Simulation summary

crystal & case & functional & remark & ¹¹⁵In C_Q [MHz] & asymmetry parameter of the nuclear quadrupole interaction \\
\hline
amorphous-phase In2O3 & In atom (bonded to 6 O; 2.92 Å from the defect) at interstitial H (charge -1; as H on metal; nearest metals In at 1.9 Å, In at 2.0 Å, In at 2.9 Å, In at 3.0 Å and In at 3.2 Å) & r2SCAN meta-GGA & such values missed their lab check, which had only other elements; a learned potential made the glass; usually not the lowest form at this charge; the sign means little, as η is near 1 & 158 & 0.98 \\